Computed values

| compound | symmetry | case | method | remark | work function [eV] |
|---|---|---|---|---|---|
| CaAu2GaAl | - | film with its surfaces parallel to the (100) planes, around 8 angstroms thick, outermost aluminum swapped out for indium | r2SCAN | - | 4.0 |
| FeIr2Rh | - | film with its surfaces parallel to the (100) planes, ~8 Å thick ({110} of the parent tetragonal lattice), outermost Fe replaced by Cr | r2SCAN | doubtful | 5.0 |
| Ta4MoC4 | I4/m | (100) surface, 3.5 Å film | PBEsol | - | 4.1 |
| TaW3Mo4(010) surface | Immm, No. 71 | t_film = 4.5 Å | HSE06 | - | 4.6 |
| Hf2Nb3TiC6(100) surface | C2/m, No. 12 | t_film = 4.8 Å | vdW-DF-C09 | - | 3.5 |
| CaCoSb2 | - | film with its surfaces parallel to the (101) planes, ~8 Å thick, indexed on the ordered crystal's axes, outermost Sb replaced by Bi | TASK | doubtful | 4.0 |
| L21 ScPd2Al(110) surface | - | t_film = 4.5 Å | vdW-DF-cx | - | 3.4 |
| YAgCuIn(110) surface | F-43m, No. 216 | t_film = 9.5 Å | LDA | - | 4.0 |
| Ba2TaAs3(100) surface | Cmcm, No. 63 | t_film = 12.8 Å | SG4 | - | 2.0 |
| BaZn2Sb2 | - | film with its surfaces parallel to the (100) planes, ~13 Å thick, indexed on the ordered crystal's axes, outermost Zn replaced by Hg | optB88-vdW | - | 4.3 |
| NbWB(001) surface | Cmcm, No. 63 | t_film = 7.9 Å | r2SCAN+SOC | - | 3.8 |
| Zr2Ni2In(110) surface | Cmmm, No. 65 | t_film = 11.3 Å | BEEF-vdW | - | 3.8 |
| CaRuCuSi2 | - | (100) film, about 8 Å thick, with La for the outermost Ca | r2SCAN | - | 3.6 |
| TiNiAl2(11-20) surface | P3m1, No. 156 | t_film = 5.6 Å | r2SCAN | - | 3.7 |
| TaW4Mo(010) surface | P2_1/m, No. 11 | t_film = 8.9 Å | LDA | - | 5.0 |
| LaNi2SbN(100) surface | Cmcm, No. 63 | t_film = 3.8 Å | MGGAC | - | 3.1 |
| YHfP2(11-20) surface | R-3m, No. 166 | t_film = 5.7 Å | WC | - | 3.6 |
| LaPtPdIn(11-20) surface | R3m, No. 160 | t_film = 4.6 Å | PBEsol | - | 3.9 |
| PtAl4Ge | - | (101) film, about 14 Å thick (on the ordered crystal's own axes), with Tl for the outermost Al | PBEsol | - | 3.9 |
| Mg6Pt2Ag(10-10) surface | P-3m1, No. 164 | t_film = 15.9 Å | HSE12 | - | 3.4 |
| Lu2Cu2In | P4/mbm | (101) surface, 9.8 Å film | r2SCAN | - | 3.3 |
| FeCo2Ni2(10-11) surface | R-3m, No. 166 | t_film = 4.2 Å | r2SCAN | - | 4.7 |
| TaIrCo(10-10) surface | P6_3/mmc, No. 194 | t_film = 14.6 Å | HISS+SOC | - | 3.5 |
| La6CO5(010) surface | C2/m, No. 12 | t_film = 10.9 Å | HISS | - | 2.8 |
| CaZnIn(10-10) surface | P-62m, No. 189 | t_film = 6.3 Å | r2SCAN+rVV10 | - | 3.0 |
| MoMnFeGa(110) surface | F-43m, No. 216 | t_film = 8.2 Å | PBEsol | - | 4.8 |
| Ti2Mo2Rh(110) surface | I4/mmm, No. 139 | t_film = 6.6 Å | r2SCAN | - | 4.5 |
| Ba4Zn2In(10-11) surface | R-3m, No. 166 | t_film = 9.8 Å | MS-PBEl | - | 2.0 |
| CoNiCu2(11-20) surface | R-3m, No. 166 | t_film = 6.2 Å | r2SCAN | - | 4.5 |
| Mg2Y3Au3Zn(010) surface | Amm2, No. 38 | t_film = 6.5 Å | PBEsol | - | 3.3 |
| ordered Hf0.5Zr0.5S2 | - | neutral sulfur monovacancy (next to 1 Hf and 2 Zr) in a sheet, cell size N_atoms = 24 | HSE06 | - | 4.8 |
| Ag3In | Pmmn | (001) surface, 10.2 Å film | r2SCAN | - | 4.3 |